Computed values

- Li2AuIn (F-43m): r2SCAN, for the best-conducting or the mean polarisation energy of the lowest-lying plasmon mode for the most conducting or the mean polarization 3.08 eV
- NaNb3S6 (P-31m, #162), wavelength: 555, thickness: 200: r2SCAN, for the best-conducting or the mean polarisation (remark: above a zero of ε1 at 1.41 eV that is too damped to count) energy of the lowest-lying plasmon mode for the most conducting or the mean polarization 8.76 eV
- Ba2Pt9B6 (P6/mmm): r2SCAN, for the best-conducting or the mean polarisation (remark: above a zero of ε1 at 0.69 eV that is too damped to count) energy of the lowest-lying plasmon mode for the most conducting or the mean polarization 12.81 eV
- ThSi2-type barium digermanide: r2SCAN, for the best-conducting or the mean polarisation (remark: above a zero of ε1 at 0.59 eV that is too damped to count) energy of the lowest-lying plasmon mode for the most conducting or the mean polarization 11.74 eV
- Sc2Fe3Si5 (P4/mnc, #128): r2SCAN, for the best-conducting or the mean polarisation (remark: above a zero of ε1 at 0.60 eV that is too damped to count) energy of the lowest-lying plasmon mode for the most conducting or the mean polarization 19.74 eV
- Sr2AlSi2 (I4/mmm), wavelength: 555, thickness: 10: PBEsol, for the best-conducting or the mean polarisation energy of the lowest-lying plasmon mode for the most conducting or the mean polarization 10.63 eV
- Lu4N3 (Pm-3m): r2SCAN, for the best-conducting or the mean polarisation energy of the lowest-lying plasmon mode for the most conducting or the mean polarization 16.86 eV
- TaFeP (Pnma, #62): r2SCAN, for the best-conducting or the mean polarisation energy of the lowest-lying plasmon mode for the most conducting or the mean polarization 23.77 eV
- ScBeB (P6_3/mmc, #194): r2SCAN, for the best-conducting or the mean polarisation (remark: above a zero of ε1 at 0.50 eV that is too damped to count) energy of the lowest-lying plasmon mode for the most conducting or the mean polarization 17.91 eV
- Sr2AgSi3 (Fmmm): r2SCAN, for the best-conducting or the mean polarisation energy of the lowest-lying plasmon mode for the most conducting or the mean polarization 12.73 eV
- Na3CaNiGe (P4/nmm, #129): r2SCAN, for the best-conducting or the mean polarisation energy of the lowest-lying plasmon mode for the most conducting or the mean polarization 4.83 eV
- ScAlGe (Cmcm), wavelength: 250, thickness: 10: PBEsol, for the best-conducting or the mean polarisation (remark: above a zero of ε1 at 0.67 eV that is too damped to count) energy of the lowest-lying plasmon mode for the most conducting or the mean polarization 15.75 eV
- Th2SbTe5 (Amm2, #38), wavelength: 800, thickness: 10: PBEsol, for the best-conducting or the mean polarisation (remark: above a zero of ε1 at 1.88 eV that is too damped to count) energy of the lowest-lying plasmon mode for the most conducting or the mean polarization 15.94 eV
- BaSb3Te4 (Pm-3m, #221), wavelength: 633, thickness: 10: PBEsol, for the best-conducting or the mean polarisation energy of the lowest-lying plasmon mode for the most conducting or the mean polarization 4.11 eV
- BaOsB (P4/nmm), wavelength: 1000, thickness: 10: r2SCAN, for the best-conducting or the mean polarisation (remark: above a zero of ε1 at 1.37 eV that is too damped to count) energy of the lowest-lying plasmon mode for the most conducting or the mean polarization 10.79 eV
- Sr4Pt3 (P4/mmm): r2SCAN, for the best-conducting or the mean polarisation energy of the lowest-lying plasmon mode for the most conducting or the mean polarization 10.15 eV
- Li3Cu4Se4 (C2/m, #12): r2SCAN+rVV10, for the best-conducting or the mean polarisation energy of the lowest-lying plasmon mode for the most conducting or the mean polarization 1.60 eV
- LuIrC (P4_2/mmc, #131): r2SCAN+rVV10, for the best-conducting or the mean polarisation energy of the lowest-lying plasmon mode for the most conducting or the mean polarization 17.74 eV
- Ca4Ga3Si5 (Fmm2, #42): r2SCAN, for the best-conducting or the mean polarisation (remark: above a zero of ε1 at 1.75 eV that is too damped to count) energy of the lowest-lying plasmon mode for the most conducting or the mean polarization 13.99 eV
- ScZrP (Pnma, #62): r2SCAN, for the best-conducting or the mean polarisation (remark: above a zero of ε1 at 0.58 eV that is too damped to count) energy of the lowest-lying plasmon mode for the most conducting or the mean polarization 17.41 eV
- Ti3Pd5 (P4/mmm, #123): r2SCAN, for the best-conducting or the mean polarisation (remark: above a zero of ε1 at 1.42 eV that is too damped to count) energy of the lowest-lying plasmon mode for the most conducting or the mean polarization 10.89 eV
- Nb5Ga3 (I4/mcm, #140): r2SCAN, for the best-conducting or the mean polarisation (remark: above a zero of ε1 at 1.99 eV that is too damped to count) energy of the lowest-lying plasmon mode for the most conducting or the mean polarization 20.15 eV
- dysprosium disulfide (P4/nmm, #129): r2SCAN, for the best-conducting or the mean polarisation energy of the lowest-lying plasmon mode for the most conducting or the mean polarization 2.55 eV
- KNa4Au (P4/mmm, #123): r2SCAN, for the best-conducting or the mean polarisation energy of the lowest-lying plasmon mode for the most conducting or the mean polarization 6.03 eV
- Ca5Zn4Ga (P4/mmm, #123): r2SCAN, for the best-conducting or the mean polarisation energy of the lowest-lying plasmon mode for the most conducting or the mean polarization 11.45 eV
- KTa3S6 (R-3, #148): r2SCAN+rVV10, for the best-conducting or the mean polarisation energy of the lowest-lying plasmon mode for the most conducting or the mean polarization 2.56 eV
- SrHf2S4 (P2/m, #10): r2SCAN, for the best-conducting or the mean polarisation energy of the lowest-lying plasmon mode for the most conducting or the mean polarization 1.90 eV
- KZr3C2O2 (P3m1, #156), wavelength: 633, thickness: 10: PBEsol, for the best-conducting or the mean polarisation energy of the lowest-lying plasmon mode for the most conducting or the mean polarization 1.27 eV, photon energy at which the imaginary part of the interband dielectric function reaches 1 (highest-conductivity polarization or polarization average) 1.36 eV
- Mg3Pt3Ge2Bi (I-4m2, #119): r2SCAN, for the best-conducting or the mean polarisation energy of the lowest-lying plasmon mode for the most conducting or the mean polarization 15.58 eV
- HgIn2NbF6 (R-3): r2SCAN+rVV10, for the best-conducting or the mean polarisation energy of the lowest-lying plasmon mode for the most conducting or the mean polarization 4.93 eV
- Li3Tl5Sb (P6_3/mcm, #193): r2SCAN, for the best-conducting or the mean polarisation energy of the lowest-lying plasmon mode for the most conducting or the mean polarization 10.78 eV
- dizirconium silicide (I4/mcm, #140): r2SCAN+rVV10, for the best-conducting or the mean polarisation energy of the lowest-lying plasmon mode for the most conducting or the mean polarization 17.69 eV